Calculated properties

a-InGaZnO$_4$ at a low density of 5.24 g/cm³, O atom (bonded to 1 In, 1 Ga and 1 Zn at 1.82 to 2.11 Å), defect-free quenched configuration #8 by HSE06 on r²SCAN geometries (remark: such values missed their lab check; a learned potential made the glass) → ¹⁷O quadrupole coupling C_Q (eQV_zz/h) 4.57 MHz